Simulation summary

PBEsol ΔSCF on r²SCAN+rVV10 geometries gives a surface Si atom (bonded to 3 N, and to Cl of the adsorbate; 0.3 Å below the adsorbate-free surface's top heavy atom) beside intact adsorbed Cl2 on bare (0001)-oriented β-Si3N4 surface (adsorbate coverage of 0.67 per nm²) (remark: its lab check passed, but had no case like this; the surface is metastable, as it has a lower form; at best metastable, as a reacted form is lower) a Si 2p3/2 BE (vs. E_vac of the adsorbate-free surface, one-point calibration to experiment) of 106.99 eV and a ΔBE(Si 2p3/2) vs. the substrate peak of 0.27 eV.
PBEsol ΔSCF on r²SCAN+rVV10 geometries predicts that a Si atom (in Cl3Si; bonded to 3 Cl, and to Si of the surface) of the adsorbed product of the step SiCl3* → SiCl2* + Cl* (earlier: Si2Cl6 dissociates at its bond to SiCl3; SiCl3 = trichlorosilyl) on adsorbate-free Si(100) with buckled Si-Si dimers in a p(2×2) arrangement (adsorbate coverage of 0.85 per nm²) (remark: its lab check passed, but had no case like this; the product may have lower forms) has a Si 2p3/2 BE (vs. E_vac of the adsorbate-free surface, one-point calibration to experiment) of 107.16 eV and a ΔBE(Si 2p3/2) vs. the substrate peak of 2.82 eV.